Calculated properties

Compound  System  Theory  Remark  Result
HO2⁻ attack on the Ti-N bond of TiF3-NHTi(OH)3 in water, with the O-O bond of HO2⁻ kept intact (cluster model of an oxidised Ti nitride surface)  microsolvated by 3 extra waters, 1 mol/L etchant, metal binds the entering ligand first  ωB97M-V/SMD//B3LYP-D4  this method missed its lab check; the metal has fewer neighbors than in many solids, so may react far more easily than its film; the metal may hold too few waters; ωB97M-V's barriers on metals are below measured ones; forms with a further bridge, which can be much lower, were left out  gas-phase electronic part of the Gibbs energy barrier at 25 °C 7.5 kJ/mol; continuum solvation part of the Gibbs energy barrier at 25 °C 26.6 kJ/mol; zero-point part of the Gibbs energy barrier at 25 °C -0.5 kJ/mol; thermal enthalpy part of the Gibbs energy barrier at 25 °C -1.7 kJ/mol; entropic (-TΔS) part of the Gibbs energy barrier at 25 °C 1.9 kJ/mol
cleavage of the Ta–O bond by aqueous OH⁻ in the TaO(OH)2-OTaO(OH)2 cluster model of Ta2O5  no further explicit waters, etchant at 1 mol/L, hydrolysis  ωB97M-V/SMD//B3LYP-D4  this method missed its lab check; rough, as its top isn't a saddle; the metal has fewer neighbors than in many solids, so may react far more easily than its film; the metal may hold too few waters; with so few waters the barrier may be far off; ωB97M-V's barriers on metals are below measured ones; forms with a further bridge, which can be much lower, were left out  gas-phase electronic part of the Gibbs energy barrier at 25 °C 45.5 kJ/mol; continuum solvation part of the Gibbs energy barrier at 25 °C 16.3 kJ/mol; zero-point part of the Gibbs energy barrier at 25 °C 3.2 kJ/mol; thermal enthalpy part of the Gibbs energy barrier at 25 °C -3.6 kJ/mol; entropic (-TΔS) part of the Gibbs energy barrier at 25 °C 7.1 kJ/mol
Si(OH)F2–OSiH3 + H3O⁺(aq) (Si–O acid hydrolysis, SiO2 cluster model)  associative attack at 1 molar etchant, with 6 more water molecules included explicitly  ωB97M-V/SMD//B3LYP-D4  this method missed its lab check; probably too high, as the hydronium must stay beside the bond  gas-phase electronic part of the Gibbs energy barrier at 25 °C 81.5 kJ/mol; continuum solvation part of the Gibbs energy barrier at 25 °C -94.7 kJ/mol; zero-point part of the Gibbs energy barrier at 25 °C 9.5 kJ/mol; thermal enthalpy part of the Gibbs energy barrier at 25 °C -7.6 kJ/mol; entropic (-TΔS) part of the Gibbs energy barrier at 25 °C 71.2 kJ/mol
the aqueous cleavage of the Si-O bond of Si(C6H5)(OH)2-OSiH3 (a cluster model of a low-k film or a silane's monolayer) by water (helped by H3PO4)  3 further explicit waters, etchant at 1 mol/L, associative path  ωB97M-V/SMD//B3LYP-D4  this method missed its lab check  gas-phase electronic part of the Gibbs energy barrier at 25 °C -47.5 kJ/mol; continuum solvation part of the Gibbs energy barrier at 25 °C 57.5 kJ/mol; zero-point part of the Gibbs energy barrier at 25 °C 12.8 kJ/mol; thermal enthalpy part of the Gibbs energy barrier at 25 °C -5.6 kJ/mol; entropic (-TΔS) part of the Gibbs energy barrier at 25 °C 70.6 kJ/mol
the aqueous oxidation of the Ge-Ge bond of Ge(OH)3-GeH3 (a cluster model of germanium) by H2O2 with HCl  3 further explicit waters, etchant at 1 mol/L, its parts already together, multistep oxidation  ωB97M-V/SMD//B3LYP-D4  this method missed its lab check; a lower path may exist; ωB97M-V's barriers for Ge and SiGe are far above those from measured etch rates  gas-phase electronic part of the Gibbs energy barrier at 25 °C 20.7 kJ/mol; continuum solvation part of the Gibbs energy barrier at 25 °C 32.3 kJ/mol; zero-point part of the Gibbs energy barrier at 25 °C 4.2 kJ/mol; thermal enthalpy part of the Gibbs energy barrier at 25 °C 2.1 kJ/mol; entropic (-TΔS) part of the Gibbs energy barrier at 25 °C 51.1 kJ/mol
the aqueous cleavage of the Si-C bond of Si(OSiH3)(OH)2-CH3 (a cluster model of a low-k organosilicate) by two HF  3 further explicit waters, etchant at 1 mol/L, its parts already together, associative path  ωB97M-V/SMD//B3LYP-D4  this method missed its lab check  gas-phase electronic part of the Gibbs energy barrier at 25 °C 91.3 kJ/mol; continuum solvation part of the Gibbs energy barrier at 25 °C 5.5 kJ/mol; zero-point part of the Gibbs energy barrier at 25 °C 11.6 kJ/mol; thermal enthalpy part of the Gibbs energy barrier at 25 °C -5.8 kJ/mol; entropic (-TΔS) part of the Gibbs energy barrier at 25 °C 68.3 kJ/mol
Si–O bond-breaking reaction of the HF2⁻ anion with the aluminum silicate cluster Si(OH)3-OAl(OH)2(H2O) in water  associative attack at 1 molar etchant, with 3 more water molecules included explicitly  ωB97M-V/SMD//B3LYP-D4  this method missed its lab check; the metal has fewer neighbors than in many solids, so may react far more easily than its film; the metal may hold too few waters; forms with a further bridge, which can be much lower, were left out  gas-phase electronic part of the Gibbs energy barrier at 25 °C 64.3 kJ/mol; continuum solvation part of the Gibbs energy barrier at 25 °C 11.2 kJ/mol; zero-point part of the Gibbs energy barrier at 25 °C -15.1 kJ/mol; entropic (-TΔS) part of the Gibbs energy barrier at 25 °C 4.7 kJ/mol
cleavage of the Ge–O bond by aqueous HF2⁻ in the Ge(SiH3)3-OH cluster model of SiGe  associative attack at 1 molar etchant, with 3 more water molecules included explicitly  ωB97M-V/SMD//B3LYP-D4  this method missed its lab check  gas-phase electronic part of the Gibbs energy barrier at 25 °C -20.9 kJ/mol; continuum solvation part of the Gibbs energy barrier at 25 °C 24.2 kJ/mol; zero-point part of the Gibbs energy barrier at 25 °C -7.0 kJ/mol; thermal enthalpy part of the Gibbs energy barrier at 25 °C 3.0 kJ/mol; entropic (-TΔS) part of the Gibbs energy barrier at 25 °C 46.9 kJ/mol
the aqueous cleavage of the Ge-Ge bond of Ge(GeH3)(OH)2-GeH3 (a cluster model of germanium) by water  no further explicit waters, etchant at 1 mol/L, direct path with no adduct  ωB97M-V/SMD//B3LYP-D4  this method missed its lab check; ωB97M-V's barriers for Ge and SiGe are far above those from measured etch rates  gas-phase electronic part of the Gibbs energy barrier at 25 °C 150.3 kJ/mol; continuum solvation part of the Gibbs energy barrier at 25 °C -16.0 kJ/mol; zero-point part of the Gibbs energy barrier at 25 °C 4.2 kJ/mol; thermal enthalpy part of the Gibbs energy barrier at 25 °C -2.1 kJ/mol; entropic (-TΔS) part of the Gibbs energy barrier at 25 °C 26.8 kJ/mol
Si–H bond of SiH(GeH3)2–H, a SiGe cluster model, cleaved by water with NH3 assisting, in water  associative attack at 1 molar etchant, with 3 more water molecules included explicitly  ωB97M-V/SMD//B3LYP-D4  this method missed its lab check; rough, as its top isn't a saddle  gas-phase electronic part of the Gibbs energy barrier at 25 °C 75.8 kJ/mol; continuum solvation part of the Gibbs energy barrier at 25 °C -19.1 kJ/mol; zero-point part of the Gibbs energy barrier at 25 °C -5.3 kJ/mol; thermal enthalpy part of the Gibbs energy barrier at 25 °C -0.1 kJ/mol; entropic (-TΔS) part of the Gibbs energy barrier at 25 °C 51.5 kJ/mol
Si–C bond cleavage in the SiC or SiCO cluster model SiF3-CH2CH2SiH3 by OH⁻ in aqueous solution  associative attack at 1 molar etchant, with 3 more water molecules included explicitly  ωB97M-V/SMD//B3LYP-D4  this method missed its lab check  gas-phase electronic part of the Gibbs energy barrier at 25 °C 148.4 kJ/mol; continuum solvation part of the Gibbs energy barrier at 25 °C -4.5 kJ/mol; zero-point part of the Gibbs energy barrier at 25 °C -9.3 kJ/mol; thermal enthalpy part of the Gibbs energy barrier at 25 °C -5.0 kJ/mol; entropic (-TΔS) part of the Gibbs energy barrier at 25 °C 12.6 kJ/mol
breaking of the Si–O bond of Si(CH3)2–O by H3PO4 in aqueous solution, in the Si(CH3)2O(SiH2O)2 ring representing a low-k organosilicate  3 extra explicit H2O, [etchant] = 1 M, direct route, no adduct  ωB97M-V/SMD//B3LYP-D4  this method missed its lab check  gas-phase electronic part of the Gibbs energy barrier at 25 °C -12.7 kJ/mol; continuum solvation part of the Gibbs energy barrier at 25 °C 50.4 kJ/mol; zero-point part of the Gibbs energy barrier at 25 °C 1.0 kJ/mol; thermal enthalpy part of the Gibbs energy barrier at 25 °C -2.1 kJ/mol; entropic (-TΔS) part of the Gibbs energy barrier at 25 °C 62.0 kJ/mol